Calculated properties

* hydroxylated α-cristobalite SiO2(101) with 4.9 single silanols per nm², etch step (*O)SiF3 + H2O(g) → *OH + SiF3(OH)(g) (H2O breaking the last Si-O back bond; once the site has reacted with 2 HF), 1.63 nm² surface cell: r2SCAN+rVV10 interatomic Si-O distance in the activated complex (bond made by the reaction) 1.73 Å, interatomic O-H distance in the activated complex (bond made by the reaction) 1.24 Å, oxygen-hydrogen distance in the transition-state geometry, for the bond that breaks 1.20 Å, silicon-oxygen distance in the transition-state geometry, for the bond that breaks 1.91 Å, lower bound for the TS imaginary mode (magnitude) 1091 cm-1
* amorphous indium zinc oxide with an atomic In:Zn ratio of 1:5, Zn atom (bonded to 4 O; 3.59 Å from the defect) at an O vacancy holding one H (charge -1; as H on metal; the missing O was bonded to 4 Zn; nearest metals Zn at 1.8 Å, Zn at 1.9 Å, Zn at 2.2 Å, Zn at 2.8 Å and Zn at 3.4 Å): r²SCAN (remark: not checked against measurements; a learned potential made the glass; it may ionize in a larger cell; metals trap two of the electrons, and in HSE06 such forms are almost never as stable as charge +1; without the cell's charged background, about 0.2 eV higher per unit of positive charge; with the core hole its sign may differ) initial-state chemical shift of the Zn 1s binding energy from its mean in the defect-free film -0.14 eV, change in the atom's initial-state Zn 1s binding energy on introducing the defect -0.12 eV
* titanium disilicide (space group Fddd), neutral vacancy on the Ti sublattice, Δμ_Ti = 0 relative to the pure element: RPBE on rescaled r2SCAN geometries (remark: not checked against measurements) formation energy E_f 3.83 eV
* titanium nitride (space group Fm-3m), argon trapped by the titanium vacancy, Ar adjacent to 6 N and 12 Ti: r²SCAN (remark: not checked against measurements; the small cell strains the interstitial, raising its energy) interstitial Ar–vacancy binding energy without zero-point correction (positive = attractive) 6.59 eV, ZPE-corrected binding energy of interstitial argon to the vacancy (positive for attraction) 6.59 eV